At the rev-vdW-DF2 level, an ordered monolayer of the thiol C12H26S (R-SH → RS* + H*, R = dodecyl, H* on a surface anion) on bare RuO2(110) (remark: not checked against measurements; r2SCAN+rVV10's magnetism here may be an artefact; a small difference, which magnifies errors; at one density or more, a packing that reacted further is lower, so the layer may not last; at one density or more, without spin, though the layer may be magnetic) shows a reaction energy per added molecule (on going from 3.40 to 5.10 per nm², negative if favourable) of -2.2 eV.
According to r2SCAN+rVV10 on rev-vdW-DF2 geometries, an ordered monolayer of the amine C18H39N (R-NH2 → RNH2*, R = octadecyl) on bare rutile SnO2(110) (remark: not checked against measurements; sensitive to the slab's thickness; a small difference, which magnifies errors) has a reaction energy per added molecule (on going from 2.33 to 3.11 per nm², negative if favourable) of -2.8 eV.
According to rev-vdW-DF2, an ordered monolayer of the phosphonic acid C10H6F17O3P (R-PO(OH)2 → RPO3H* + H*, R = 1H,1H,2H,2H-perfluorodecyl, H* on a surface anion) on bare tetragonal SrTiO3(001), SrO-ended (remark: not checked against measurements; a small difference, which magnifies errors; at one density or more, protons moved, so the layer isn't quite the equation's product; at one density or more, includes a rearrangement of the surface) has a reaction energy per added molecule (on going from 1.65 to 2.20 per nm², negative if favourable) of -4.2 eV and a reaction energy per added molecule (on going from 2.20 to 3.30 per nm², negative if favourable) of -2.9 eV.
At the optB88-vdW on rev-vdW-DF2 geometries level, an ordered monolayer of the phosphonic acid C11H26NO3P (R-PO(OH)2 → RPO3H* + H*, R = 11-aminoundecyl, H* on a surface anion) on clean monoclinic WO3(001) (remark: not checked against measurements; a small difference, which magnifies errors; at one density or more, protons moved, so the layer isn't quite the equation's product) shows a reaction energy per added molecule (on going from 1.84 to 3.69 per nm², negative if favourable) of -3.4 eV.
According to rev-vdW-DF2, an ordered monolayer of the sulfonic acid C12H26O3S (R-SO3H → RSO3* + H*, R = dodecyl, H* on a surface anion) on bare hexagonal La2O3(0001) (remark: not checked against measurements; a small difference, which magnifies errors; at one density or more, includes a rearrangement of the surface) has a reaction energy per added molecule (on going from 2.99 to 3.74 per nm², negative if favourable) of -4.7 eV and a reaction energy per added molecule (on going from 3.74 to 4.99 per nm², negative if favourable) of 0.6 eV.
According to r2SCAN+rVV10 on rev-vdW-DF2 geometries, an ordered monolayer of the carboxylic acid C7HF5O2 (R-COOH → RCOO* + ½ H2, R = pentafluorophenyl) on pristine (110) face of NiAl (remark: not checked against measurements; a small difference, which magnifies errors) has a reaction energy per added molecule (on going from 2.89 to 3.46 per nm², negative if favourable) of -2.3 eV and a reaction energy per added molecule (on going from 3.46 to 4.33 per nm², negative if favourable) of -2.4 eV.
According to optB88-vdW on rev-vdW-DF2 geometries, an ordered monolayer of the amine C6H7N (R-NH2 → RNH2*, R = phenyl) on bare W(110) substrate (remark: not checked against measurements; a small difference, which magnifies errors; at one density or more, a ring has leant over, and binds through its carbons) has a reaction energy per added molecule (on going from 3.54 to 4.04 per nm², negative if favourable) of -0.2 eV.
At the BEEF-vdW on rev-vdW-DF2 geometries level, an ordered monolayer of the phosphonic acid C11H23O3P (R-PO(OH)2 → RPO3H* + ½ H2, R = undec-10-enyl) on bare RuAl(110) (remark: not checked against measurements; r2SCAN+rVV10's magnetism here may be an artefact; a small difference, which magnifies errors) shows a reaction energy per added molecule (on going from 3.19 to 3.99 per nm², negative if favourable) of -1.1 eV.
At the rev-vdW-DF2 level, an ordered monolayer of the thiol C11H25NS (R-SH → RS* + H*, R = 11-aminoundecyl, H* on a surface anion) on clean monoclinic HfO2(001) (remark: not checked against measurements; the surface may rebuild to a lower form; a small difference, which magnifies errors) shows a reaction energy per added molecule (on going from 2.53 to 3.79 per nm², negative if favourable) of -2.7 eV.
At the r2SCAN+rVV10 on rev-vdW-DF2 geometries level, an ordered monolayer of the alkyne C10H18 (R-C≡CH → RCC* + ½ H2, R = octyl) on bare Pt(111) substrate (remark: not checked against measurements; a small difference, which magnifies errors) shows a reaction energy per added molecule (on going from 3.75 to 4.28 per nm², negative if favourable) of -1.3 eV and a reaction energy per added molecule (on going from 4.28 to 5.00 per nm², negative if favourable) of -2.6 eV.
According to rev-vdW-DF2, an ordered monolayer of the carboxylic acid C9H18O2 (R-COOH → RCOO* + H*, R = octyl, H* on a surface anion) on alpha-phase Al2O3 with a clean exposed (1-102) plane (remark: not checked against measurements; a small difference, which magnifies errors) has a reaction energy per added molecule (on going from 2.74 to 4.11 per nm², negative if favourable) of -3.8 eV.
At the optB88-vdW on rev-vdW-DF2 geometries level, an ordered monolayer of the alkyne C20H38 (R-C≡CH → RCC* + ½ H2, R = octadecyl) on bare Rh(111) substrate (remark: not checked against measurements; a small difference, which magnifies errors) shows a reaction energy per added molecule (on going from 4.02 to 4.60 per nm², negative if favourable) of -3.8 eV and a reaction energy per added molecule (on going from 4.60 to 5.36 per nm², negative if favourable) of -3.0 eV.
At the r2SCAN+rVV10 on rev-vdW-DF2 geometries level, an ordered monolayer of the phosphonic acid C6H6F9O3P (R-PO(OH)2 → RPO3H* + H*, R = 1H,1H,2H,2H-perfluorohexyl, H* on a surface anion) on adsorbate-free rutile-type TiO2(110) (remark: not checked against measurements; sensitive to the slab's thickness; a small difference, which magnifies errors; at one density or more, protons moved, so the layer isn't quite the equation's product) shows a reaction energy per added molecule (on going from 2.61 to 3.49 per nm², negative if favourable) of -1.7 eV.
According to r2SCAN+rVV10 on rev-vdW-DF2 geometries, an ordered monolayer of the carboxylic acid C12H25NO2 (R-COOH → RCOO* + ½ H2, R = 11-aminoundecyl) on bare Co(0001) substrate (remark: not checked against measurements; a small difference, which magnifies errors) has a reaction energy per added molecule (on going from 3.81 to 4.76 per nm², negative if favourable) of -2.3 eV and a reaction energy per added molecule (on going from 4.76 to 5.44 per nm², negative if favourable) of -2.0 eV.
According to optB88-vdW on rev-vdW-DF2 geometries, an ordered monolayer of the amine C18H39N (R-NH2 → RNH2*, R = octadecyl) on pristine (100) face of MgO (remark: not checked against measurements; a small difference, which magnifies errors) has a reaction energy per added molecule (on going from 3.25 to 3.79 per nm², negative if favourable) of -2.8 eV and a reaction energy per added molecule (on going from 3.79 to 4.55 per nm², negative if favourable) of -3.0 eV.
At the r2SCAN+rVV10 on rev-vdW-DF2 geometries level, an ordered monolayer of the alkene C20H40 (Ge-H* + R-CH=CH2 → Ge-CH2CH2R*, R = octadecyl) on Ge(111) with every atop Ge site capped by one H atom (remark: not checked against measurements; a small difference, which magnifies errors) shows a reaction energy per added molecule (on going from 3.61 to 4.81 per nm², negative if favourable) of -3.1 eV.
According to optB88-vdW on rev-vdW-DF2 geometries, an ordered monolayer of the amine C8H19N (R-NH2 → RNH2*, R = octyl) on bare WC(0001), ending in W (remark: not checked against measurements; a small difference, which magnifies errors) has a reaction energy per added molecule (on going from 3.90 to 4.55 per nm², negative if favourable) of -1.8 eV and a reaction energy per added molecule (on going from 4.55 to 5.47 per nm², negative if favourable) of -1.3 eV.
At the rev-vdW-DF2 level, an ordered monolayer of the amine C4H11N (R-NH2 → RNH2*, R = butyl) on bare Au(111) (remark: not checked against measurements; without the herringbone reconstruction; a small difference, which magnifies errors; at one density or more, not every molecule is bonded to the surface) shows a reaction energy per added molecule (on going from 3.92 to 4.58 per nm², negative if favourable) of 0.3 eV and a reaction energy per added molecule (on going from 4.58 to 5.49 per nm², negative if favourable) of -1.5 eV.
At the r2SCAN+rVV10 on rev-vdW-DF2 geometries level, an ordered monolayer of the alkyne C12H5F17 (R-C≡CH → RCC* + ½ H2, R = 1H,1H,2H,2H-perfluorodecyl) on bare Cu(100) substrate (remark: not checked against measurements; a small difference, which magnifies errors) shows a reaction energy per added molecule (on going from 2.25 to 2.63 per nm², negative if favourable) of -2.8 eV and a reaction energy per added molecule (on going from 2.63 to 3.16 per nm², negative if favourable) of -2.3 eV.
According to r2SCAN+rVV10 on rev-vdW-DF2 geometries, an ordered monolayer of the carboxylic acid C7H5F9O2 (R-COOH → RCOO* + H*, R = 1H,1H,2H,2H-perfluorohexyl, H* on a surface anion) on clean wurtzite ZnO(10-10) (remark: not checked against measurements; a small difference, which magnifies errors) has a reaction energy per added molecule (on going from 1.99 to 2.39 per nm², negative if favourable) of -2.2 eV and a reaction energy per added molecule (on going from 2.39 to 2.98 per nm², negative if favourable) of -3.3 eV.
At the rev-vdW-DF2 level, an ordered monolayer of the amine C18H39N (R-NH2 → RNH2*, R = octadecyl) on bare Ag(111) substrate (remark: not checked against measurements; a small difference, which magnifies errors; at one density or more, not every molecule is bonded to the surface) shows a reaction energy per added molecule (on going from 3.97 to 4.63 per nm², negative if favourable) of -1.7 eV and a reaction energy per added molecule (on going from 4.63 to 5.56 per nm², negative if favourable) of -2.5 eV.
At the BEEF-vdW on rev-vdW-DF2 geometries level, an ordered monolayer of the thiol C11H22S (R-SH → RS* + ½ H2, R = undec-10-enyl) on bare Ir(111) substrate (remark: not checked against measurements; a thicker slab probably binds a little more strongly; a small difference, which magnifies errors) shows a reaction energy per added molecule (on going from 3.93 to 4.49 per nm², negative if favourable) of -1.6 eV and a reaction energy per added molecule (on going from 4.49 to 5.24 per nm², negative if favourable) of -1.5 eV.
At the r2SCAN+rVV10 on rev-vdW-DF2 geometries level, an ordered monolayer of the carboxylic acid C5H10O2 (R-COOH → RCOO* + ½ H2, R = butyl) on bare Pd(111) substrate (remark: not checked against measurements; r2SCAN+rVV10's magnetism here may be an artefact; a small difference, which magnifies errors) shows a reaction energy per added molecule (on going from 3.81 to 4.36 per nm², negative if favourable) of -0.8 eV and a reaction energy per added molecule (on going from 4.36 to 5.09 per nm², negative if favourable) of 0.0 eV.
According to r2SCAN+rVV10 on rev-vdW-DF2 geometries, an ordered monolayer of the thiol C7H8S (R-SH → RS* + H*, R = benzyl, H* on a surface anion) on clean monoclinic ZrO2(-111) (remark: not checked against measurements; a small difference, which magnifies errors; at one density or more, protons moved, so the layer isn't quite the equation's product) has a reaction energy per added molecule (on going from 2.25 to 4.51 per nm², negative if favourable) of -1.1 eV.
At the optB88-vdW on rev-vdW-DF2 geometries level, an ordered monolayer of the amine C12H27N (R-NH2 → RNH2*, R = dodecyl) on unpassivated θ-TaN(0001), Ta-terminated (remark: not checked against measurements; the uncoated surface has a lower, rebuilt form; a small difference, which magnifies errors) shows a reaction energy per added molecule (on going from 3.84 to 4.48 per nm², negative if favourable) of -2.2 eV and a reaction energy per added molecule (on going from 4.48 to 5.38 per nm², negative if favourable) of -1.8 eV.
At the r2SCAN+rVV10 on rev-vdW-DF2 geometries level, an ordered monolayer of the carboxylic acid C7H6O2 (R-COOH → RCOO* + ½ H2, R = phenyl) on bare Nb(110) substrate (remark: not checked against measurements; a small difference, which magnifies errors; at one density or more, a carboxylate has bent over, and binds through its carbon too) shows a reaction energy per added molecule (on going from 3.72 to 4.34 per nm², negative if favourable) of -3.6 eV and a reaction energy per added molecule (on going from 4.34 to 5.21 per nm², negative if favourable) of -1.5 eV.
According to rev-vdW-DF2, an ordered monolayer of the aminosilane C10H17NSi (O-H* + R-SiMe2(NMe2) → O-SiMe2R* + HNMe2, R = phenyl) on (0001) face of 4H-SiC fully covered with OH, one on each surface Si atom (remark: not checked against measurements; on the hexagonally stacked one of this polytype's two terraces; a small difference, which magnifies errors; at one density or more, the reference surface relaxed to a lower form) has a reaction energy per added molecule (on going from 2.04 to 2.44 per nm², negative if favourable) of 2.3 eV.
According to BEEF-vdW on rev-vdW-DF2 geometries, an ordered monolayer of the carboxylic acid C12H24O3 (R-COOH → RCOO* + H*, R = 11-hydroxyundecyl, H* on a surface anion) on pristine (111) face of Cu2O (remark: not checked against measurements; a non-stoichiometric surface may be more stable; a small difference, which magnifies errors; at one density or more, not every molecule is bonded to the surface; at one density or more, protons moved, so the layer isn't quite the equation's product; at one density or more, includes a rearrangement of the surface) has a reaction energy per added molecule (on going from 3.23 to 4.84 per nm², negative if favourable) of -1.1 eV.
According to rev-vdW-DF2, an ordered monolayer of the thiol C6H6S (R-SH → RS* + ½ H2, R = phenyl) on bare Ru(0001) substrate (remark: not checked against measurements; a small difference, which magnifies errors; at one density or more, a ring has leant over, and binds through its carbons) has a reaction energy per added molecule (on going from 3.17 to 3.97 per nm², negative if favourable) of -1.9 eV and a reaction energy per added molecule (on going from 3.97 to 4.54 per nm², negative if favourable) of -1.4 eV.
According to rev-vdW-DF2, an ordered monolayer of the phosphonic acid C6H7O3P (R-PO(OH)2 → RPO3H* + H*, R = phenyl, H* on a surface anion) on adsorbate-free rutile-type GeO2(110) (remark: not checked against measurements; sensitive to the slab's thickness; a small difference, which magnifies errors; at one density or more, not every molecule is bonded to the surface; at one density or more, protons moved, so the layer isn't quite the equation's product; at one density or more, a proton has passed between the heads, so the equation gives their average form) has a reaction energy per added molecule (on going from 3.74 to 4.20 per nm², negative if favourable) of -1.1 eV.